Task: estimate the MACE-MPA-0 (machine-learned potential) result for YCoGa2 [Cmcm].
Answer: lowest optical-branch frequency at the BZ center (negative for an imaginary mode) 91.04 cm⁻¹

Task: estimate the GGA-PBEsol result for RbLi2SbBr6 [R-3].
Answer: static relative permittivity 10

Task: estimate the GGA-PBEsol result for Rb3KH4 [Pm-3m].
Answer: static relative permittivity 9

Task: estimate the r²SCAN result for Ni2PdIn [P4/mmm] (at the lattice parameters of Ni2AuIn).
Answer: calculated bandgap energy 0.0 eV

Task: estimate the MACE-MPA-0 (machine-learned potential) result for GaAl2As3 [Imm2].
Answer: atomic volume 23 Å3/atom

Task: estimate the revPBE0 result for Rb2TlKH4 [Cmmm] (at the lattice parameters of CsRb2KH4).
Answer: calculated bandgap energy 3.2 eV

Task: estimate the SevenNet-l3i5 (machine-learned potential) result for Lu3ScN2O3 [Cm].
Answer: bulk modulus K 118 GPa

Q: What does rVV10 give for Li2ReBr6 [R-3] (remark: not the ground state; doubtful)?
A: The harmonic mean of the directional hole effective masses is 2.098 mₑ.

Q: What does r2SCAN+D3(BJ) give for CaAcGaO4 [I4mm] (remark: doubtful)?
A: The harmonic mean of the directional hole effective masses is 1.204 mₑ.

Task: estimate the r²SCAN result for anticotunnite Li2O (+1% strain applied along the [010] axis).
Answer: energy difference ΔE with respect to the unstrained lattice 0.378 meV per atom and stress along the uniaxial loading direction (positive for tension) 1.583 GPa

Q: What does PBE0 give for GaIBr [C2/m] (remark: doubtful: it includes the strain energy of another functional's geometry)?
A: The alloy formation enthalpy from the C2/m parent compounds GaI2 and GaBr2 is 3.488 meV per atom.

Task: estimate the optB86b-vdW result for Rb2ZnGeTe4 [I-42m].
Answer: effective mass of electrons 0.31 mₑ

Q: What does GGA-PBEsol give for Rh2Ni2Mg3In [Fmmm] ((100) biaxial strain, ε∥ = +3%, ε⊥ = 0)?
A: The DOS near EF (about ±0.2 eV) is 0.281 states/eV per atom, the energy difference ΔE with respect to the unstrained lattice is 21.11 meV per atom and the average in-plane stress (σxx + σyy)/2 (tensile > 0) is 7.278 GPa.

Q: What does r²SCAN give for ThNF [R-3m]?
A: The atomic volume is 16 Å3/atom.

Q: What does MS-PBEl give for Ag3Si2 [R-3m]?
A: The atomic volume is 16 Å3/atom.

Q: What does PBEsol+U give for 2H-YCuO2 [P63/mmc] (+1.6% strain applied along the [0001] axis)?
A: The atomic volume is 15 Å3/atom.